| formula | symmetry | system | method | remark | conduction-band effective mass [m_0] |
|---|---|---|---|---|---|
| In2SSe | Pmn21, orthorhombic | 2/2 superlattice | DFT-PBEsol | doubtful: it relaxed to a cell whose proportions differ from the given one's by over 8% | 0.18 |
| Ca2MoO8Se | I-4, tetragonal | 1/1 superlattice | DFT (r2SCAN) | doubtful | 5.45 |
| copper aluminum gallium oxide Cu2AlGaO4 | P2/c, monoclinic | 2/2 superlattice | AM05 | - | 0.57 |
| USb2O6 | C2/m | - | rVV10 | doubtful | 9.16 |
| strontium copper oxide SrCu2O2 | I41/amd, tetragonal | - | hybrid DFT (HSE06) | - | 0.36 |
| Ga2SSe2 | I41md, tetragonal | - | DFT (r2SCAN) | - | 0.24 |
| GeSSe | C2/m | - | SCAN+rVV10 | - | 0.55 |
| Al2NbVO8 | F-43m | 1 + 1 superlattice | DFT (r2SCAN) | doubtful | 6.46 |
| Mg2SiGeO6 | Amm2 | 2 + 2 superlattice | DFT (r2SCAN) | - | 0.42 |
| BaSbO3 | C2/m | - | MVS | doubtful | 0.30 |
| potassium scandium indium oxide K2ScInO4 | P-3m1, trigonal | 1/1 superlattice | DFT (r2SCAN) | - | 0.49 |
| H2In2SSe | P-1, triclinic | 2/2 superlattice | DFT (LDA) | - | 0.24 |
| cesium rubidium zinc antimonide CsRbZn2Sb2 | P-3m1, trigonal | - | DFT (r2SCAN) | - | 0.07 |
| cesium thallium nickel selenide CsTlNiSe2 | Imm2, orthorhombic | - | r²SCAN-L | - | 0.67 |
| niobium ruthenium germanide Nb2Ru3Ge2 | R3m, rhombohedral | - | DFT (r2SCAN) | doubtful: the gap is so narrow that the bands may be inverted | 0.29 |
| lanthanum yttrium aluminum oxide LaYAl2O6 | P4/mmm, tetragonal | 1/1 superlattice | TASK | - | 0.55 |
| Ca2GeSiN4 | I-4 | - | DFT (r2SCAN) | - | 0.36 |
| Zn2Ga2O5 | R3m | - | DFT-PBEsol | - | 0.19 |
| Mg2S4SeTeZn4 | Cm, monoclinic | - | DFT-PBEsol | - | 0.17 |
| scandium aluminum gallium nitride Sc2AlGaN4 | Pm, monoclinic | 1/1 superlattice | hybrid DFT (HSE06) | - | 0.33 |
| CaMgN3P | Cm, monoclinic | 1/1 superlattice | LMBJ | - | 0.45 |
| barium strontium magnesium oxide BaSrMg2O8 | C2, monoclinic | 2/2 superlattice | DFT (r2SCAN) | - | 1.58 |
| MgN2Si | Cm, monoclinic | - | AK13 | - | 0.64 |
| BaBi2CaH2Zn2 | Pm, monoclinic | 1/1 superlattice | GLLB-SC | - | 0.04 |
| MgGeSb2 | I-42d | - | GLLB-SC | - | 0.07 |
| BaClHO | P63mc, hexagonal | - | DFT-PBEsol | - | 0.42 |
| BCuSSe | I212121, orthorhombic | 1/1 superlattice | TASK | doubtful | 0.41 |
| CuN2P | I-42d, tetragonal | - | DFT (r2SCAN) | - | 0.41 |
| Ga2O8PV | P-4, tetragonal | 1/1 superlattice | SCAN | - | 3.08 |
| As2LaO2YZn2 | P4mm, tetragonal | 1/1 superlattice | DFT (r2SCAN) | - | 0.25 |
| NiPtO4 | P-3m1 | 2 + 2 superlattice | r²SCAN+rVV10 | - | 1.27 |
| HInSe | P-1, triclinic | - | HSE06+D3 | - | 0.25 |